Simulation summary

According to rMS-RPBEl, tetragonal CeIrCoSi2 (space group I-4m2) has a density of states within about 0.2 eV of the Fermi energy of 0.885 states/eV per atom.
At the AM05 level, orthorhombic Mo3Co3Ru2 (space group Pmm2) shows a near-EF spin polarization of -10.25 % and a maximum atom-resolved spin moment of 1.098 μB.
According to GGA-PBEsol, orthorhombic Mn2Rh4NiPd (space group Cmmm) has a calculated density of 11.01 g/cm3, a mean distance to the closest neighbouring atom of 2.582 angstrom, a unit cell dimension a of 7.301 angstrom, a b of 7.558 angstrom, a c of 3.752 angstrom and a mean distance between the manganese site and the 12 closest atoms of 2.636 angstrom.
At the HSE level, monoclinic In2Ga3P4Sb (space group Cm) (ε_[010] = +1.2%, uniaxial) shows a calculated energy band gap of 1.48 eV.
According to GGA-PBEsol, tetragonal Fe2Co5Ni (space group I4/mmm) has a unit cell dimension a of 4.928 angstrom, a c of 6.962 angstrom, a calculated density of 9.135 g/cm3, a mean distance to the closest neighbouring atom of 2.463 angstrom, a smallest first-neighbour distance of iron of 2.463 angstrom and a distance from Fe to its farthest first-shell neighbor of 2.464 angstrom.
According to PET-MAD-S 1.6+D3(BJ) (machine-learned potential), hexagonal RbPbBi (space group P63mc) has an incompressibility of 21 GPa.
At the GGA-PBEsol level, monoclinic CuCdAlSe3 (space group Cm) (in the unit cell of CuCdAlS3) (remark: doubtful) shows a directional harmonic mean hole mass ⟨1/mh*⟩⁻¹ of 0.272 m0.
According to GGA-PBEsol, orthorhombic PbTi2SnO6 (space group Amm2) has an enthalpy of formation of -2.41 eV atom⁻¹.